First-principles data

Formula, Functional, Remark, log10 of the forward rate coefficient in s⁻¹ at 200 °C, log10 of the forward rate coefficient in s⁻¹ at 300 °C, log10 of the forward rate coefficient in s⁻¹ at 400 °C, "log₁₀(k_−1/s⁻¹), reverse step, per site with θ = 1 for each reacting adsorbate, T = 300 °C"
RuI₃* → RuI₂* + I* on Ru(0001), harmonic transition-state theory on rev-vdW-DF2, this method missed its lab check on barriers, 10.9, 11.1, 11.3, 8.8
the reaction CH* → C* + H* on Mo(111), harmonic transition-state theory on optB88-vdW//rev-vdW-DF2, the same calculation in rev-vdW-DF2 missed its lab check on barriers, 5.6, 7.0, 7.9, 6.4